Simulation summary

DD-r2SCAN run on monoclinic HfO2, vacancy-S pair (V_O–S_O), at O sites with 3 Hf neighbors (average 2.08 Å) and 3 Hf neighbors (average 2.08 Å), spin moment 1 μB in the +1 charge state and 0 μB in the 0 charge state, with the 0 charge state in a metastable structure (remark: the host also self-traps holes; such values missed their lab check) finished: photoluminescence linewidth at 0 K for recombination of a valence-band hole with the defect in charge state 0 = 0.47 eV
DFT-r2SCAN run on diamond cubic Si, Co-Zn pair (Co_i–Zn_Si), total spin moment of 1 μB in the 0 charge state and 2 μB in the -1 charge state (remark: the spin is unsure; such values missed their lab check) finished: luminescence band width at 0 K for capture of an electron by the defect with charge 0 = 0.09 eV, photoluminescence linewidth at 0 K for recombination of a valence-band hole with the defect in charge state -1 = 0.05 eV
DFT-HSE06 run on 4H-CSi, F-Cl pair (F_i–Cl_C), at the h site of C, total magnetic moment 0 μ_B for q = 0 and 1 μ_B for q = -1, metastable configuration for q = 0 (remark: a lower electronic state was found; such values missed their lab check) finished: photoluminescence linewidth at 0 K for recombination of a valence-band hole with the defect in charge state -1 = 0.37 eV